{"formula": "OH-terminated amorphous HfO2 (6.7 OH nm⁻²)", "case": "reaction CH3O3S* + H2O → MeSO3H + OH* at a full inhibitor layer of methanesulfonic acid (bound by MeSO3H + OH* → CH3SO3* + H2O; 4.2 per nm²), 1.19 nm² cell, gas at 10 Pa", "xc": "transition-state theory on rev-vdW-DF2//r2SCAN+rVV10", "remark": "r2SCAN+rVV10 missed its lab check on layers' densities and losses; a higher saddle may lie on the way; an upper limit; one patch of a glass that a learned potential made; the loss may only thin the layer", "log10 of the net rate per site in s⁻¹, ignoring competing reactions (150 °C)": -18.8, "log10 of the net rate per site in s⁻¹, ignoring competing reactions (250 °C)": -15.0, "log10 of the net rate per site in s⁻¹, ignoring competing reactions (350 °C)": -12.4, "log10 of the net rate per site in s⁻¹, ignoring competing reactions (450 °C)": -10.5}
{"formula": "dried non-crystalline SiO2 featuring exposed, strained Si sites and free OH groups at an areal density of 1.4 nm⁻²", "case": "reaction PH2(tBu) → C4H10P* + H* (by P-H scission, with the H going to the surface's O, opening one of the surface's Si-O bonds; PH2(tBu) = (tert-butyl)phosphine), 1.45 nm² cell, gas at 10 Pa", "xc": "transition-state theory on rev-vdW-DF2//r2SCAN+rVV10", "remark": "this method missed its lab check on sticking probabilities; one patch of a glass that a learned potential made; the product can fall back, so it assumes a further step that takes 1 s; the slab has a lower form", "log10 of the net rate per site in s⁻¹, ignoring competing reactions (150 °C)": 0.2, "log10 of the net rate per site in s⁻¹, ignoring competing reactions (250 °C)": -2.3, "log10 of the net rate per site in s⁻¹, ignoring competing reactions (350 °C)": -4.0, "log10 of the net rate per site in s⁻¹, ignoring competing reactions (450 °C)": -5.2}
{"formula": "Ru (0001), bare", "case": "reaction [C4H9S]* + HfCp(NMe2)3 → NMe2* + [C4H9S]Hf(C5H5)(NMe2)2 (HfCp(NMe2)3 = (cyclopentadienyl)tris(dimethylamido)hafnium) at a full inhibitor layer of butanethiol (bound by BuSH → C4H9S* + ½ H2; 5.7 per nm²), 1.57 nm² cell, gas at 10 Pa", "xc": "transition-state theory on optB88-vdW//r2SCAN+rVV10", "remark": "not checked against measurements; a structure isn't fully relaxed; a surface atom is drawn up, over an unknown barrier; an inhibitor lifts off the surface, over an unknown barrier; from a constrained structure, not a true saddle; the final products' energy is unknown; with estimated vibrations", "log10 of the net rate per site in s⁻¹, ignoring competing reactions (150 °C)": -68.3, "log10 of the net rate per site in s⁻¹, ignoring competing reactions (250 °C)": -56.6, "log10 of the net rate per site in s⁻¹, ignoring competing reactions (350 °C)": -48.6}
{"formula": "amorphous Si3N4 surface with 4.3 NH2 nm⁻² and 4.3 NH nm⁻²", "case": "reaction RuO4 → RuO4* (in which the surface's Si-N bond parts) at a full inhibitor layer of 1,2,4-triazole (bound by triazole + NH2* → C2H2N3* + NH3; 3.4 per nm²), 1.16 nm² cell, gas at 10 Pa", "xc": "transition-state theory on optB88-vdW//r2SCAN+rVV10", "remark": "not checked against measurements; a structure isn't fully relaxed; from a constrained structure, not a true saddle; its edge-sharing tetrahedra may be unusually reactive; one patch of a glass that a learned potential made; the final products' energy is unknown; the slab has a lower form; with estimated vibrations", "log10 of the net rate per site in s⁻¹, ignoring competing reactions (150 °C)": -33.0, "log10 of the net rate per site in s⁻¹, ignoring competing reactions (250 °C)": -26.5, "log10 of the net rate per site in s⁻¹, ignoring competing reactions (350 °C)": -22.1}
{"formula": "bare W(110)", "case": "reaction Hf(OtBu)4 → C16H35HfO4* + H* (by C-H scission; Hf(OtBu)4 = tetrakis(tert-butoxo)hafnium) at a full inhibitor layer of (dimethylamino)trimethylsilane (bound by SiMe3(NMe2) → SiC5H14N* + ½ H2; 2.0 per nm²), less one molecule per cell,, 1.48 nm² cell, gas at 10 Pa", "xc": "transition-state theory on r2SCAN+rVV10", "remark": "not checked against measurements; assumes that the H is carried off; with estimated vibrations", "log10 of the net rate per site in s⁻¹, ignoring competing reactions (150 °C)": 2.7, "log10 of the net rate per site in s⁻¹, ignoring competing reactions (250 °C)": 0.8, "log10 of the net rate per site in s⁻¹, ignoring competing reactions (350 °C)": -0.5}
{"formula": "Cu (111), bare", "case": "reaction CoCp2 → C10H9Co* + H* (by C-H scission; CoCp2 = bis(cyclopentadienyl)cobalt) at a full inhibitor layer of acetic acid (bound by AcOH → C2H3O2* + ½ H2; 6.7 per nm²), less one molecule per cell,, 1.48 nm² cell, gas at 10 Pa", "xc": "transition-state theory on optB88-vdW//r2SCAN+rVV10", "remark": "not checked against measurements; assumes that the H is carried off; the inhibitors move aside, over an unknown barrier; with estimated vibrations", "log10 of the net rate per site in s⁻¹, ignoring competing reactions (150 °C)": -15.3, "log10 of the net rate per site in s⁻¹, ignoring competing reactions (250 °C)": -12.6, "log10 of the net rate per site in s⁻¹, ignoring competing reactions (350 °C)": -10.8}
{"formula": "OH-terminated amorphous Al2O3 (7.2 OH nm⁻²)", "case": "reaction OH* + pyrrole → NC4H4* + H2O, 1.11 nm² cell, gas at 10 Pa", "xc": "transition-state theory on r2SCAN+rVV10", "remark": "this method missed its lab check on sticking probabilities; includes a surface proton's move; one patch of a glass that a learned potential made; other bonds change too; the slab has a lower form", "log10 of the net rate per site in s⁻¹, ignoring competing reactions (150 °C)": -8.6, "log10 of the net rate per site in s⁻¹, ignoring competing reactions (250 °C)": -6.3, "log10 of the net rate per site in s⁻¹, ignoring competing reactions (350 °C)": -4.8, "log10 of the net rate per site in s⁻¹, ignoring competing reactions (450 °C)": -3.7}